Calculated properties

Q: What does r²SCAN+rVV10 give for a ferroelectric Pca2_1 Hf0.5Zr0.5O2(001) film sandwiched between O-terminated IrO2(100) electrodes under short-circuit conditions (8 cation planes thick, ordered alloy, rutile IrO2 strained to fit the film, abrupt single-domain model, polarization counted from cubic fluorite, with 1/2 O removed and 1/2 F added for each outermost cation at its top interface, polarized toward the top interface, planes counted from the interface that the polarization points away from) (remark: not checked against measurements; an electrode reconstructed; the film became distorted at an interface)?
A: The density of states at the Fermi level in cation plane 1 is 0.052 per eV per cation, the density of states at the Fermi level in cation plane 2 is 0.0032 per eV per cation, the density of states at the Fermi level in cation plane 3 is 0.00040 per eV per cation, the density of states at the Fermi level in cation plane 4 is 2.6e-05 per eV per cation, the density of states at the Fermi level in cation plane 5 is 1e-05 per eV per cation and the density of states at the Fermi level in cation plane 6 is 0.00013 per eV per cation.

Q: What does rev-vdW-DF2 give for an ordered monolayer of the phosphonic acid C4H11O3P (R-PO(OH)2 → RPO3* + H2, R = butyl) on bare Ag(111) (4.63 molecules per nm², 1 per cell) (remark: not checked against measurements)?
A: The reaction energy per molecule (from the uncoated surface and the gas, negative if favourable) is 0.19 eV, the reaction energy per area (from the uncoated surface and the gas, negative if favourable) is 0.9 eV/nm² and the work function of the uncoated surface is 4.77 eV.

Task: estimate the LC-ωPBE-D3(BJ)/SMD//B3LYP-D4 result for aqueous-phase scission of the germanium–oxygen bond in Ge(OH)3-OGe(OH)3 (a molecular model for GeO2) by the HF2⁻ ion (1 M etchant, 6 more waters treated explicitly, associative channel) (remark: this method missed its lab check).
Answer: Gibbs energy barrier at 25 °C (largest rise from the reactants or any minimum reached first) 19.7 kJ/mol and log10 of the Eyring rate per bond in s⁻¹ (25 °C, 1 mol/L of etchant) 9.3

Task: estimate the hybrid DFT (HSE06) result for a complex of a Si substitutional on As and a Si substitutional on As in ZB GaAs (ground-state configuration in each charge state).
Answer: relaxation volume (charge -1, Fermi level at the valence band top) -1.4 Å³, relaxation volume (charge -1, Fermi level at the conduction band bottom) -20.2 Å³, slope of the formation energy with tensile biaxial strain in the (001) plane (charge -1, Fermi level at the valence band top, minimum over orientations) -10 meV/%, slope of the formation energy with tensile biaxial strain in the (001) plane (charge -1, Fermi level at the valence band top, maximum over orientations) 43 meV/%, slope of the formation energy with tensile strain under uniaxial stress along [110] (charge -1, Fermi level at the valence band top, minimum over orientations) -14 meV/% and slope of the formation energy with tensile strain under uniaxial stress along [110] (charge -1, Fermi level at the valence band top, maximum over orientations) 56 meV/%

Q: What does DFT (r2SCAN) give for a complex of a Mg substitutional on Si and a Si monovacancy in 4H-SiC (P63mc) (both on k sites of Si, spin moment 0 μB in charge state 0 and 1 μB in charge state -1, metastable in charge state 0) (remark: the same atoms are lower as another defect; may be a broken-symmetry spin state; such values missed their lab check)?
A: The emission width at 0 K (electron capture at charge 0) is 0.36 eV.

Task: estimate the HSE06 on r²SCAN+rVV10 geometries result for polar orthorhombic (Pca21) ZrO2 with La on 6.25% of the cation sites and Cl on 3.12% of the anion sites (zero external stress, single Zr30La2O62Cl2 SQS cell, lowest-lying free (unconstrained) switching path found, 32-f.u. cell) (remark: not checked against measurements; the saddle is unconfirmed).
Answer: switching barrier 58.7 meV per formula unit

Task: estimate the r²SCAN on HSE06 geometries result for a complex of a Ca substitutional on Ga and interstitial Li in wurtzite GaN (P63mc) (charge +1, spin 1/2, about Cs symmetry, nucleus: Ca with 5 N at 2.17 to 2.88 Å and 1 Li at 2.47 Å, part of the defect, 2.17 Å from the atom with the most spin) (remark: the isotropic part lacks core polarization).
Answer: isotropic ⁴³Ca hyperfine coupling a -11.0 MHz and axial ⁴³Ca hyperfine coupling b (A∥ = a + 2b) -8.46 MHz

Q: What does rev-vdW-DF2//r²SCAN+rVV10 give for InMe3 adsorbed on fluorinated monoclinic ZrO2(001), with 7.5 bridging F per nm² (0.93 intact molecules per nm²) (remark: not checked against measurements)?
A: The adsorption energy (negative if bound) is -0.80 eV.

Task: estimate the harmonic transition-state theory on RPBE//rev-vdW-DF2 result for the reaction CH3OH* → CH3* + OH* on Mo(321) precovered with 10.8 F per nm² (1.11 nm² cell) (remark: a structure isn't fully relaxed).
Answer: log10 of the backward rate constant in s⁻¹ (300 °C, per site at unit coverages) 1.5 and log10 of the reaction probability per collision from the gas (300 °C, if the layer doesn't block it) -12.0

Task: estimate the B3LYP-D4/C-PCM result for the fourth transition state in the aqueous cleavage of the Si-O bond of SiF3-OSi(OH)F2 (a cluster model of SiO2) by water (helped by H3PO4) (3 further explicit waters, etchant at 1 mol/L, associative path; at this point: Si-O breaks).
Answer: Si-O distance (bond to the leaving group) 2.178 Å and magnitude of the imaginary frequency 124 cm-1

Task: estimate the r²SCAN with half a core hole result for an O atom (neighbours In at 2.06 Å (which has 6 O), In at 2.08 Å (4 O), In at 2.16 Å (5 O)) in a-In–Ga–Zn–O with cation ratio In:Ga:Zn = 2:1:2 (pristine, quenched model 7, 1 eV broadening, energies calibrated against the measured ZnO peak) (remark: such values missed their lab check; a learned potential made the glass).
Answer: onset of the O K-edge absorption (where the cross-section reaches 0.25 Mb) 531.13 eV, centroid of the O K-edge absorption (over 528 to 548 eV) 538.32 eV, peak energy of the O K-edge absorption (1st of 3 peaks) 533.0 eV, peak energy of the O K-edge absorption (2nd of 3 peaks) 535.8 eV and peak energy of the O K-edge absorption (3rd of 3 peaks) 538.4 eV

Task: estimate the DFT (r2SCAN) result for B3 (zinc blende) Al0.75Sc0.25N with 2.08% of the anion sites substituted by As (fully relaxed, single Al36Sc12N47As SQS) (remark: not checked against measurements).
Answer: energy relative to the wurtzite phase 99.8 meV per formula unit

Task: estimate the DFT (r2SCAN) result for an In atom (neighbours O at 2.10, 2.11, 2.16, 2.25 and 2.31 Å; H at 2.02 Å; nearest metal In at 3.23 Å; 2.02 Å from the defect) at an O vacancy holding one H (charge +1; as H on metal; the missing O was bonded to 4 In; nearest metals In at 2.1 Å, In at 2.2 Å, In at 2.2 Å, In at 2.4 Å and In at 3.8 Å) in In-Zn-O in the amorphous phase (In:Zn at. ratio 5:1) (remark: such values missed their lab check, which had only other elements; a learned potential made the glass; includes a lasting rearrangement of the glass).
Answer: quadrupole coupling C_Q of ¹¹⁵In 151 MHz and field-gradient asymmetry η 0.77

Task: estimate the PBE0-D3(BJ)/SMD//B3LYP-D4 result for Si-Si oxidation in the SiH2(SiH3)-SiH3 silicon cluster model by H2O2(aq) (multistep oxidation in 1 M etchant with 6 extra explicit solvent waters) (remark: this method missed its lab check).
Answer: Gibbs energy barrier at 25 °C (largest rise from the reactants or any minimum reached first) 107.2 kJ/mol and log10 of the Eyring rate per bond in s⁻¹ (25 °C, 1 mol/L of etchant) -6.0

Task: estimate the DFT-PBEsol result for a Mn substitutional on In in bixbyite In2O3 (Ia-3) (In(C2) site, +1 charge state, 3 unpaired electrons).
Answer: on-site force constant of Mn (softest direction) 17.9 eV/Å², on-site force constant of Mn (intermediate direction) 19.3 eV/Å² and on-site force constant of Mn (stiffest direction) 20.8 eV/Å²

Q: What does LAK on r²SCAN geometries give for InSb (F-43m) with S on 6.25% of the Sb sites (9.0×10²⁰ cm⁻³) (periodic array of neutral dopants, at the undoped r2SCAN+rVV10 lattice, no spin-orbit coupling) (remark: the same calculation in HSE06 missed its lab check; the Fermi level is uncertain; the sampled k-points may miss some valleys)?
A: The Fermi level above the valence band edge is 1.200 eV and the rise of the absorption edge is 0.925 eV.

Task: estimate the PBE0-D3(BJ) on r²SCAN+rVV10 geometries result for the reaction La-O + CH3OH → La-OCH3 + H-O of one molecule with one La-O bond in amorphous La2Si2O7 (at one 2.16 Å bond picked for a low transition state and for a low product, with the attacked La bonded to 6 O, and the leaving O to 3 La at angles of 127° and 138° to the bond) (remark: a learned potential made the glass; the attacked bond doesn't fully break).
Answer: theoretical gap of the cell at Γ (at the transition state) 6.81 eV and theoretical gap of the cell at Γ (in the product) 6.49 eV

Task: estimate the CCSD(T)//ωB97X-D3(BJ) result for the gas-phase ligand-exchange reaction NiCl2 + Zn(C2H5)2 → Ni(C2H5)Cl + Zn(C2H5)Cl (remark: not checked against measurements; a large T1 diagnostic).
Answer: reaction enthalpy at 298 K -71.3 kJ/mol

Q: What does optB88-vdW//rev-vdW-DF2 give for the reaction Rh(EtCp)(chd)* → Rh(chd)* + (EtCp)* on Rh(211) precovered with 7.9 O per nm² (1.78 nm² cell, chd: 1,3-cyclohexadiene) (remark: the same calculation in rev-vdW-DF2 missed its lab check on clean surfaces' barriers; the layer rearranges into a higher form than its reference, and a lower one may exist; an adsorbate's ring lies on the surface, and has nearly left its metal; a lower path may have been missed)?
A: The activation barrier from the adsorbed reactant is 0.63 eV.

Q: What does DFT-PBEsol give for the band of the twist of NH2 bonded to Hf and Si (mixed with the wag of NH2 bonded to Hf and Si; the higher in wavenumber of 2 such; one mode per cell) at the reacting site after the step N-HfCl(NH2)2* + NH3 → N-Hf(NH2)3* + HCl (earlier: HfCl4 binds at N-H and loses Cl as HCl, then NH3 replaces the grafted group's Cl with NH2, releasing HCl (twice)) on (0001) surface of β-Si3N4 bearing 6.0 NH2 and 6.0 NH per square nanometer (1.5 nm² supercell) (remark: such values missed their lab check in r2SCAN+rVV10; the product may have lower forms)?
A: The harmonic wavenumber is 1008 cm-1.

Q: What does DFT-PBEsol give for one adsorbed Pt atom on the bare (110) surface of InP (surface reaction allowed) (remark: the same calculation in r2SCAN+rVV10 missed its lab check; an atom lies within the surface; it reacts with the surface, and a lower structure may well be missing; the program warned about an electronic state)?
A: The binding energy against the free atom (positive if bound) is 6.21 eV.

Task: estimate the DD-r²SCAN result for a Ca monovacancy in alpha-CaF2 (total magnetic moment 1 μB for q = +1 and 0 μB for q = 0) (remark: such values missed their lab check).
Answer: relaxation energy (charge +1, from the geometry of charge 0) 2.58 eV and relaxation energy (charge 0, from the geometry of charge +1) 4.01 eV

Q: What does TASK give for interstitial O near the a-Al2O3/a-InGaZn4O7 interface (0.1 Å from interface 1 in a-Al2O3, bonded to 2 O for q = +2 and to 2 Al + 3 Zn for q = -2) (remark: one site in one model; not converged with the cell's size; its depth differs with its charge; the same calculation in HSE06 missed its lab check)?
A: The effective correlation energy U (charge +1) is -0.43 eV.

Q: What does binary-encounter-Bethe (BEB) theory on G0W0 levels//ωB97X-D3(BJ) give for gaseous CH3Cl (name: chloromethane) (remark: not checked against measurements)?
A: The electron energy at the peak of the ionization cross section is 70 eV.

Task: estimate the DFT (r2SCAN) result for substitutional W on the Ge site at the 30° Shockley partial dislocation in Ge (Fd-3m) (Burgers vector 1/6⟨112⟩, line along ⟨110⟩, glide plane (111), core structure: glide set, with its core atoms paired along the line, one defect per 16.1 Å of line).
Answer: distance from W to its nearest atom (in the bulk, charge 0) 2.48 Å, Löwdin charge of W (in the bulk, charge 0) 0.54 e, Hirshfeld moment of W (in the bulk, charge 0) 1.58 μB and relaxation volume (in the bulk, charge 0) 4.4 Å³

Task: estimate the DFT-PBEsol result for Mg substituting for Sc at the Σ5 (310)[001] symmetric tilt grain boundary in L12 Al3Sc (0.95 solute atoms per nm²) (remark: not checked against measurements).
Answer: segregation energy from the same sort of site in bulk Al3Sc (negative if bound) (most stable site) -1.03 eV

Q: What does HSE06 ΔSCF on r²SCAN+rVV10 geometries give for a surface Hf atom (bonded to 6 O, and to Co of the adsorbate; 1.1 Å below the adsorbate-free surface's top heavy atom) beside intact adsorbed CoCp(CO)2 on pristine monoclinic HfO2(001) (surface coverage 0.95 nm⁻²) (remark: its lab check passed, but had no case like this; the surface is metastable, as it has a lower form; a bond of the surface opens; less sure, as electrons probably drifted into a level that the hole pulls down; less sure for a transition metal in a compound)?
A: The core-level Hf 4f7/2 binding-energy shift (relative to the substrate's own line) is -0.32 eV.

Task: estimate the rev-vdW-DF2 result for the band of the in-plane vibration of H bonded to three Ru (2 modes per cell) at the reacting site after the step Et* → CH2=CH2* + H* (earlier: Et is adsorbed alone) on clean (0001) surface of ruthenium (1.0 nm² supercell) (remark: not checked against measurements; the product may have lower forms).
Answer: infrared intensity (per cell, field normal to the surface) 0.4 km/mol

Q: What does LDA on r²SCAN+rVV10 geometries give for a free-standing (101) film of 6 cation layers cut from anatase (I41/amd) TiO2 (2×1 cell, bare, doped with 2 Al for Ti and 1 O vacancy per 39 Å² cell, dopants in the second cation layer) (remark: the same calculation in r2SCAN+rVV10 missed its lab check)?
A: The segregation energy from the film's middle (negative if favorable) is -0.069 eV per Al.

Q: What does DFT (r2SCAN) give for P substituting for Co at the coincidence interface of B20 CoSi(001) with N-terminated TiN(111) (one solute atom per 1.15 nm², matched at 6:15 surface cells, rotated by 0°, TiN strained by 1.5% and -2.4%) (remark: not checked against measurements; an idealized interface, with no sites tried inside the TiN; r2SCAN probably overstates its magnetism; may not be fully relaxed; the host has moments that may be an artifact; the interface was relaxed in a higher electronic state; the solute relaxes over 1 Å off that site)?
A: The segregation energy from a substitutional site in bulk CoSi (negative if bound) (most stable site) is -3.59 eV.

Task: estimate the TASK on r²SCAN geometries result for diamond (Fd-3m structure) in which boron substitutes for 3.12% of the carbon atoms (5.5×10²¹ impurities per cubic centimeter) (neutral dopants arranged periodically, fixed undoped r2SCAN cell, without spin-orbit interaction) (remark: the same calculation in HSE06 missed its lab check).
Answer: theoretical change in the band gap on doping (between the host-like band edges) -0.135 eV

Task: estimate the rev-vdW-DF2 result for the band of the rock of CH3 bonded to C (mixed with the rock of CH2 bonded to two C; rock of CH2 bonded to C and Si; one mode per cell) at the reacting site after the step Si-H* + Si(nPr)Cl3 → Si-Si(nPr)Cl2* + HCl on H-saturated Si(100)-2×1 (two H per dimer, one on each Si) (1.2 nm² supercell) (remark: the product may have lower forms).
Answer: harmonic wavenumber 781 cm-1